Q: What does HSE12s give for the (110) surface of Zr2Al3 (P4/m) (4.7 Å film)?
A: The computed band gap is 0.00 eV.

Task: estimate the GGA-PBEsol result for neutral Vac_Ga in Sn4Ga2In5 (C2/m, monoclinic) (cell size N_atoms = 33).
Answer: average DOS within approximately ±0.4 eV of the Fermi level 0.467 states/eV per atom

Task: estimate the rVV10 result for a free-standing 2D crystal of PtSSe (R-3m, rhombohedral) (1 layer thick).
Answer: computed band gap 1.44 eV

Q: What does HSE give for Lu_W in monoclinic WZnO4 (1/4 substitution)?
A: The computed largest energy gap near the Fermi level is 2.131 eV, the net μ_spin per cell is 3 Bohr magnetons and the maximum spin magnetic moment on a single atom is 0.714 Bohr magnetons.

Task: estimate the LDA result for ZrTaCo4 (F-43m) (remark: doubtful: the smearing may have much effect on the result).
Answer: magnetic moment per atom 0.00 μB per atom

Q: What does LDA give for neutral Vac_Cu (3-fold site) in Cu4LaCa2Si4 (Immm, orthorhombic) (cell size N_atoms = 33)?
A: The average DOS within approximately ±0.4 eV of the Fermi level is 0.456 states/eV per atom.

Task: estimate the r²SCAN+SOC result for the (110) facet of BiIn2Te (Cmcm, orthorhombic) (9.1 Å thick layer).
Answer: average DOS within approximately ±0.2 eV of the Fermi level 0.314 states/eV per atom

Task: estimate the r²SCAN+SOC result for neutral Ga_V in Ga2CuV (P4/mmm, tetragonal) (32-site supercell, all Δμ = 0 relative to the elemental phases).
Answer: ΔE_f 2.73 eV